Calculated properties

an isolated pair of neutral Mo and In atoms (lowest electronic state found, classical scattering by the repulsive part of the potential, by centre-of-mass energy) was studied in scalar-relativistic ωB97M-V (remark: not checked against measurements), where its MTCS at 100 eV equals 5.26 Å², its MTCS at 300 eV equals 3.28 Å², its MTCS at 1000 eV equals 1.85 Å² and its MTCS at 3000 eV equals 1.01 Å².

Within scalar-relativistic CCSD(T), an isolated pair of neutral Sc and Sb atoms (lowest electronic state found, classical scattering by the repulsive part of the potential, by centre-of-mass energy) (remark: not checked against measurements) is found to have a MTCS at 100 eV of 4.79 Å², a MTCS at 300 eV of 2.85 Å², a MTCS at 1000 eV of 1.45 Å² and a MTCS at 3000 eV of 0.731 Å².

an isolated pair of neutral Sr and Ir atoms (lowest electronic state found, classical scattering by the repulsive part of the potential, by centre-of-mass energy) was studied in scalar-relativistic r²SCAN (remark: not checked against measurements), where its MTCS at 100 eV equals 4.88 Å², its MTCS at 300 eV equals 3.27 Å², its MTCS at 1000 eV equals 1.91 Å² and its MTCS at 3000 eV equals 1.05 Å².

Within scalar-relativistic PBE0, an isolated system of one neutral nickel atom and one neutral tin atom (CM-frame energies, classical scattering off the repulsive wall of the lowest electronic state found) (remark: not checked against measurements) is found to have a MTCS at 100 eV of 4.33 Å², a MTCS at 300 eV of 2.77 Å², a MTCS at 1000 eV of 1.49 Å² and a MTCS at 3000 eV of 0.798 Å².

an isolated pair of neutral Be and Ti atoms (lowest electronic state found, classical scattering by the repulsive part of the potential, by centre-of-mass energy) was studied in scalar-relativistic ωB97M-V (remark: not checked against measurements), where its MTCS at 100 eV equals 1.76 Å², its MTCS at 300 eV equals 0.901 Å², its MTCS at 1000 eV equals 0.359 Å² and its MTCS at 3000 eV equals 0.135 Å².

an isolated system of one neutral lithium atom and one neutral palladium atom (CM-frame energies, classical scattering off the repulsive wall of the lowest electronic state found) was studied in scalar-relativistic PBE0 (remark: not checked against measurements), where its MTCS at 100 eV equals 1.91 Å², its MTCS at 300 eV equals 1.02 Å², its MTCS at 1000 eV equals 0.449 Å² and its MTCS at 3000 eV equals 0.179 Å².

Within scalar-relativistic r²SCAN, an isolated system of one neutral beryllium atom and one neutral thallium atom (CM-frame energies, classical scattering off the repulsive wall of the lowest electronic state found) (remark: not checked against measurements) is found to have a MTCS at 100 eV of 2.68 Å², a MTCS at 300 eV of 1.50 Å², a MTCS at 1000 eV of 0.685 Å² and a MTCS at 3000 eV of 0.299 Å².

an isolated system of one neutral iron atom and one neutral niobium atom (CM-frame energies, classical scattering off the repulsive wall of the lowest electronic state found) was studied in scalar-relativistic ωB97M-V (remark: not checked against measurements), where its MTCS at 100 eV equals 3.50 Å², its MTCS at 300 eV equals 2.31 Å², its MTCS at 1000 eV equals 1.35 Å² and its MTCS at 3000 eV equals 0.707 Å².

Within scalar-relativistic ωB97M-V, an isolated system of one neutral helium atom and one neutral gold atom (CM-frame energies, classical scattering off the repulsive wall of the lowest electronic state found) (remark: not checked against measurements) is found to have a MTCS at 100 eV of 1.74 Å², a MTCS at 300 eV of 0.929 Å², a MTCS at 1000 eV of 0.408 Å² and a MTCS at 3000 eV of 0.163 Å².

Within scalar-relativistic CCSD(T), an isolated system of one neutral sulfur atom and one neutral bismuth atom (CM-frame energies, classical scattering off the repulsive wall of the lowest electronic state found) (remark: not checked against measurements) is found to have a MTCS at 100 eV of 4.68 Å², a MTCS at 300 eV of 2.84 Å² and a MTCS at 1000 eV of 1.51 Å².

an isolated system of one neutral hydrogen atom and one neutral sodium atom (CM-frame energies, classical scattering off the repulsive wall of the lowest electronic state found) was studied in scalar-relativistic MP2 (remark: not checked against measurements), where its MTCS at 100 eV equals 0.466 Å², its MTCS at 300 eV equals 0.184 Å² and its MTCS at 1000 eV equals 0.0525 Å².

Within scalar-relativistic LDA, an isolated system of one neutral iron atom and one neutral lead atom (CM-frame energies, classical scattering off the repulsive wall of the lowest electronic state found) (remark: not checked against measurements) is found to have a MTCS at 100 eV of 4.71 Å², a MTCS at 300 eV of 2.99 Å², a MTCS at 1000 eV of 1.66 Å² and a MTCS at 3000 eV of 0.916 Å².

Within scalar-relativistic ωB97M-V, an isolated system of one neutral phosphorus atom and one neutral nickel atom (CM-frame energies, classical scattering off the repulsive wall of the lowest electronic state found) (remark: not checked against measurements) is found to have a MTCS at 100 eV of 2.82 Å², a MTCS at 300 eV of 1.75 Å², a MTCS at 1000 eV of 0.894 Å² and a MTCS at 3000 eV of 0.418 Å².

Within scalar-relativistic LDA, an isolated system of one neutral sulfur atom and one neutral cesium atom (CM-frame energies, classical scattering off the repulsive wall of the lowest electronic state found) (remark: not checked against measurements) is found to have a MTCS at 100 eV of 4.73 Å², a MTCS at 300 eV of 2.80 Å², a MTCS at 1000 eV of 1.37 Å² and a MTCS at 3000 eV of 0.654 Å².

an isolated system of one neutral beryllium atom and one neutral carbon atom (CM-frame energies, classical scattering off the repulsive wall of the lowest electronic state found) was studied in scalar-relativistic ωB97M-V (remark: not checked against measurements), where its MTCS at 100 eV equals 0.903 Å², its MTCS at 300 eV equals 0.384 Å², its MTCS at 1000 eV equals 0.130 Å² and its MTCS at 3000 eV equals 0.0365 Å².

Within scalar-relativistic LDA, an isolated system of one neutral argon atom and one neutral iron atom (CM-frame energies, classical scattering off the repulsive wall of the lowest electronic state found) (remark: not checked against measurements) is found to have a MTCS at 100 eV of 3.03 Å², a MTCS at 300 eV of 1.79 Å², a MTCS at 1000 eV of 0.944 Å² and a MTCS at 3000 eV of 0.446 Å².